Computed values

| Crystal | Space group | Method | Remark | Formation energy referenced to the Cmc21 phases of Si2N2O and Ge2N2O [meV atom⁻¹] |
|---|---|---|---|---|
| ordered Si0.5Ge1.5N2O | P1 | DFT-PBE | doubtful: it includes the strain energy of another functional's geometry | 2.844 |
| SiGeN2O | P21 | B3LYP | doubtful: it includes the strain energy of another functional's geometry | 2.864 |